DFT results

HfO2 (space group Pca21), Mg on Hf's site, charge -1, spin 1/2, about C1 symmetry, nucleus: O with 2 Hf at 1.99 to 2.07 Å and 1 Mg at 2.15 Å, 2.67 Å from the atom with the most spin
functional: HSE06 hybrid DFT
remark: this charge is never the stable one; the electron may be partly the host's own
¹⁷O principal hyperfine coupling constant (smallest in magnitude): 0.08 MHz
intermediate-magnitude principal value of the ¹⁷O hyperfine tensor: 0.29 MHz
largest-magnitude principal value of the ¹⁷O hyperfine tensor: -19.0 MHz
core-polarisation term of the isotropic ¹⁷O HFCC: 5.15 MHz

4H-silicon carbide, defect pair of interstitial H and a Si antisite on the C site, C(h) site, total magnetization 0 μ_B (q = +1) and 1 μ_B (q = 0), metastable structure at q = +1
functional: HISS
remark: one charge is never the lowest (negative U)
generalised configuration coordinate offset ΔQ between the +1 and 0 charge states: 1.78 amu^½ Å
max. atomic displacement, +1/0: 1.22 Å